Simulation summary

At the r2SCAN level, CrMoAs$_{2}$ (Pmc2$_{1}$) shows a longest center-to-vertex distance in the Cr coordination polyhedron of 2.549 Å.
At the PET-OMat-S (machine-learned potential) level, Nb$_{5}$C$_{4}$N (R-3m) shows an elastic constant C$_{44}$ of 166.9 GPa, a Poisson's ratio ν$_{H}$ in the Hill approximation of 0.277, a polycrystalline longitudinal sound velocity of 7.868 km s⁻¹, a S-wave velocity of the polycrystalline material of 4.372 km s⁻¹ and a Debye temperature Θ$_{D}$ from the average sound velocity of 644.4 K.
According to vdW-DF-cx, SnSc$_{2}$Te$_{4}$ (R3m) has a mean atomic volume of 30 Å3/atom.
According to r2SCAN, BaMgSi (P6$_{3}$/mmc) has a G$_{H}$ of 29.14 GPa, an isotropic Young's modulus in the Voigt–Reuss–Hill (VRH) scheme of 69.35 GPa, an elastic constant C$_{11}$ of 90.94 GPa, an elastic constant C$_{12}$ of 21.67 GPa, an elastic constant C$_{13}$ of 19.57 GPa and an elastic constant C$_{33}$ of 47.84 GPa.